First-principles data

## α-silicon nitride, Pb at the Si position, at the 6c position, 4 × N at ⟨d⟩ = 1.74 Å
r2SCAN results
remark: this charge state isn't settled
distance from the Pb atom to its nearest neighbour, N (charge +1): 2.00 Å
displacement of the Pb atom from the lattice site (charge +1): 0.25 Å